First-principles data

We ran r2SCAN+U on AcCuO₃ [Pm-3m] and found that its ρ$_{calc}$ is 9.35 g cm⁻³ and its energy relative to competing phases is -37 meV per atom.

When RuSbI (201) [No. 198] is calculated with r2SCAN+rVV10, the surface energy σ is 1.14 J/m^2.

When zinc-blende cadmium monoxide is calculated with r2SCAN+rVV10, the magnetization M is 0.00 μB/atom.

When KLiSc$_{2}$Te$_{4}$ (potassium lithium scandium telluride) [No. 63] is calculated with r2SCAN+rVV10, the magnetization M is 0.00 μB/atom.

When Sb$_{2}$TeSe$_{2}$ [No. 166] is calculated with r2SCAN+rVV10, the bulk modulus K is 34 GPa.

When Zn$_{2}$OH(OH) [No. 31] is calculated with an optimally tuned hybrid with spin-orbit coupling, the theoretical bandgap is 5.30 eV.

When Ra9Hg2Se9 [Cmcm] is calculated with r2SCAN+rVV10, the theoretical bandgap is 0.62 eV.

We ran r2SCAN on Mg2Ti6C7 [Fm-3m] and found that its E$_{f}$ is -0.26 eV per atom.

We ran a search for surface states (r2SCAN) on BaCu$_{2}$SiTe$_{4}$ [No. 152] (remark: may differ on a face or cut of like energy) and found that its theoretical surface band gap is 0.79 eV.

When ZnTa$_{27}$WSi$_{8}$N$_{40}$ [No. 187] is calculated with r2SCAN, the magnetization M is 0.00 μB/atom.

When GaSeI (01-18) [No. 160] is calculated with r2SCAN+D4 (remark: may be polar), the surface energy σ is 0.36 J/m^2.

When SrCa$_{4}$O$_{5}$ (strontium calcium oxide) [No. 12] is calculated with DD-r2SCANH with spin-orbit coupling, the offset of the lowest direct gap above the band gap computed with DD-r²SCANH is 0.32 eV.